DFT results

TaPd₂Pt (space group I4/mmm) | r2SCAN | volumetric mass density 15.94 g cm⁻³ | signed distance to the hull of all other phases (positive above) 26 meV atom⁻¹ | cohesive energy E_c 6.05 eV atom⁻¹ | Fermi-level density of states 0.37 per eV per atom
Fr₄SeCl₂ (space group Cmmm) | r2SCAN | volumetric mass density 4.56 g cm⁻³ | signed distance to the hull of all other phases (positive above) 66 meV atom⁻¹
Tl₅TiF₉ (space group Pmc2₁) | r2SCAN | volumetric mass density 7.16 g cm⁻³ | signed distance to the hull of all other phases (positive above) 0 meV atom⁻¹ | cohesive energy E_c 4.09 eV atom⁻¹
Li₂MgSiO₄ (space group I4̄) | r2SCAN | volumetric mass density 2.64 g cm⁻³ | signed distance to the hull of all other phases (positive above) 24 meV atom⁻¹ | cohesive energy E_c 5.40 eV atom⁻¹
Be₃PdTe₄ (space group P4̄m2) | r²SCAN+rVV10 | volumetric mass density 5.71 g cm⁻³ | signed distance to the hull of all other phases (positive above) 43 meV atom⁻¹
Cd₂PI (space group I4̄2d) | r²SCAN+rVV10 | volumetric mass density 5.03 g cm⁻³ | signed distance to the hull of all other phases (positive above) 9 meV atom⁻¹ | cohesive energy E_c 2.26 eV atom⁻¹
Cu2Ti2GeO8 (space group C2/m) | r²SCAN+U | volumetric mass density 5.01 g cm⁻³ | signed distance to the hull of all other phases (positive above) 78 meV atom⁻¹
NaPb₂LaSnSe₅ (space group P1) | r2SCAN | volumetric mass density 6.27 g cm⁻³ | signed distance to the hull of all other phases (positive above) 15 meV atom⁻¹ | cohesive energy E_c 3.81 eV atom⁻¹
Ba4Nb2O9 (space group P321) | r2SCAN | volumetric mass density 5.64 g cm⁻³ | signed distance to the hull of all other phases (positive above) -29 meV atom⁻¹ | cohesive energy E_c 6.27 eV atom⁻¹
K₂AuAl₃Te₆ (space group C2/c) | r2SCAN | volumetric mass density 4.56 g cm⁻³ | signed distance to the hull of all other phases (positive above) 6 meV atom⁻¹ | cohesive energy E_c 3.23 eV atom⁻¹
Ca₂YN₂ (space group R3̄m) | r²SCAN+rVV10 | volumetric mass density 3.31 g cm⁻³ | signed distance to the hull of all other phases (positive above) 16 meV atom⁻¹ | cohesive energy E_c 5.03 eV atom⁻¹ | Fermi-level density of states 0.14 per eV per atom
Ca₃LaIr (space group P4/mmm) | r2SCAN | volumetric mass density 4.16 g cm⁻³ | signed distance to the hull of all other phases (positive above) 34 meV atom⁻¹ | cohesive energy E_c 3.78 eV atom⁻¹ | Fermi-level density of states 0.72 per eV per atom
RbSbTe₄ (space group P1̄) | r²SCAN+rVV10 | volumetric mass density 5.11 g cm⁻³ | signed distance to the hull of all other phases (positive above) 60 meV atom⁻¹ | cohesive energy E_c 2.62 eV atom⁻¹
Cu₃GeS₄ (space group P4̄3m) | r²SCAN+rVV10 | volumetric mass density 4.05 g cm⁻³ | signed distance to the hull of all other phases (positive above) 258 meV atom⁻¹ | cohesive energy E_c 3.77 eV atom⁻¹ | Fermi-level density of states 0.69 per eV per atom
RhTe (space group R3̄m) | r²SCAN+D4 | volumetric mass density 8.77 g cm⁻³ | Fermi-level density of states 0.617 per eV per atom
HgNiO₂ (space group R3̄m) | r²SCAN+U | volumetric mass density 9.34 g cm⁻³ | signed distance to the hull of all other phases (positive above) 12 meV atom⁻¹
La₄NiOs₆Pt (space group R3̄m) | r2SCAN | volumetric mass density 14.22 g cm⁻³ | cohesive energy E_c 6.50 eV atom⁻¹ | Fermi-level density of states 0.433 per eV per atom
MoFeGe (space group F4̄3m) | rev-vdW-DF2 | volumetric mass density 8.52 g cm⁻³ | signed distance to the hull of all other phases (positive above) -62 meV atom⁻¹ | Fermi-level density of states 0.04 per eV per atom
NiTi₂O₅ (space group C2/c) | r²SCAN+U | volumetric mass density 4.65 g cm⁻³ | signed distance to the hull of all other phases (positive above) 18 meV atom⁻¹
TlNbO₂F₂ (space group P31m) | r²SCAN+rVV10 | volumetric mass density 6.26 g cm⁻³ | signed distance to the hull of all other phases (positive above) 6 meV atom⁻¹ | cohesive energy E_c 5.50 eV atom⁻¹
(SF₃)(BF₄) (space group R3m) | r²SCAN+rVV10 | volumetric mass density 2.33 g cm⁻³ | signed distance to the hull of all other phases (positive above) 15 meV atom⁻¹ | cohesive energy E_c 4.07 eV atom⁻¹
K2MgSiO4 (space group Pca21) | r²SCAN+rVV10 | volumetric mass density 2.82 g cm⁻³ | signed distance to the hull of all other phases (positive above) -17 meV atom⁻¹ | cohesive energy E_c 5.20 eV atom⁻¹
Sc₃Rh₄Al (space group P4/mmm) | PBEsol | volumetric mass density 7.75 g cm⁻³ | signed distance to the hull of all other phases (positive above) 20 meV atom⁻¹ | Fermi-level density of states 0.27 per eV per atom
Re₂OsIr (space group Pmm2) | r2SCAN | volumetric mass density 21.92 g cm⁻³ | signed distance to the hull of all other phases (positive above) -4 meV atom⁻¹ | cohesive energy E_c 7.80 eV atom⁻¹ | Fermi-level density of states 0.47 per eV per atom
Sr₈Al₄TaNb₃O₂₄ (space group Pm3̄m) | HSE06 | volumetric mass density 5.84 g cm⁻³ | signed distance to the hull of all other phases (positive above) 0 meV atom⁻¹
GaCrF₆ (space group R3̄) | r²SCAN+U | volumetric mass density 4.21 g cm⁻³ | signed distance to the hull of all other phases (positive above) 1 meV atom⁻¹
AgGeO(AsO4) (space group Pna21) | r²SCAN+rVV10 | volumetric mass density 5.59 g cm⁻³ | cohesive energy E_c 4.39 eV atom⁻¹
ScTi2W3C6 (space group R3m) | r2SCAN | volumetric mass density 10.13 g cm⁻³ | signed distance to the hull of all other phases (positive above) 24 meV atom⁻¹ | cohesive energy E_c 7.46 eV atom⁻¹ | Fermi-level density of states 0.22 per eV per atom
SmYbHf₂Si₈C₃N₁₁ (space group P1) | r2SCAN | volumetric mass density 6.18 g cm⁻³ | signed distance to the hull of all other phases (positive above) 25 meV atom⁻¹
ScBC (space group P6₃/mmc) | r2SCAN | volumetric mass density 4.20 g cm⁻³ | signed distance to the hull of all other phases (positive above) 45 meV atom⁻¹ | cohesive energy E_c 6.60 eV atom⁻¹ | Fermi-level density of states 0.12 per eV per atom
Y₄BiPdTe₃ (space group R3m) | r²SCAN+rVV10 | volumetric mass density 6.93 g cm⁻³ | signed distance to the hull of all other phases (positive above) 126 meV atom⁻¹ | cohesive energy E_c 4.84 eV atom⁻¹ | Fermi-level density of states 0.46 per eV per atom
AgAu₃Si₄P₄ (space group P6₃mc) | r2SCAN | volumetric mass density 6.34 g cm⁻³ | signed distance to the hull of all other phases (positive above) 13 meV atom⁻¹ | cohesive energy E_c 3.98 eV atom⁻¹